Formula & System & Functional & Remark & E$_t$ − E$_v$ (0/-2), 4H-SiC [eV] \\
\hline
an O vacancy near the interface of SiO2 on the polar faces of 4H-SiC & 0.7 Å into the amorphous SiO2 from interface 2, the C face, (000-1), of 4H-SiC against SiO2, at a site bonded to 1 C + 1 Si & HISS & one site in one model; one charge is only metastable; the defect moves or rebonds away from this site; the same calculation in HSE06 missed its lab check & 4.00 \\